Within transition-state theory on rev-vdW-DF2//r²SCAN+rVV10, the reaction O-H* + HfCl4 → O-HfCl3* + HCl at a full inhibitor layer of trichloro(propyl)silane (bound by Si(nPr)Cl3 + H* → SiC3H7Cl2* + HCl; 2.5 per nm²), less one molecule per cell, on OH-terminated amorphous HfO2 (6.7 OH nm⁻²) (1.19 nm² cell, gas at 10 Pa) (remark: not checked against measurements; one patch of a glass that a learned potential made; with estimated vibrations) is found to have a log10 of the net rate per site in s⁻¹ at 150 °C, ignoring competing reactions of 2.8, a log10 of the net rate per site in s⁻¹ at 250 °C, ignoring competing reactions of 4.0 and a log10 of the net rate per site in s⁻¹ at 350 °C, ignoring competing reactions of 3.6.